Computed values

Q: What does DFT (r2SCAN) give for TaMn (Pm-3m)?
A: The minimum plasma frequency over all directions is 4.57 eV, the largest principal value of the plasma frequency tensor is 4.57 eV, the ωp (E ∥ a) is 4.57 eV, the plasma frequency along the b axis is 4.57 eV, the plasma frequency along the c axis is 4.57 eV and the r.m.s. velocity on the Fermi surface is 7.28 10⁵ m/s.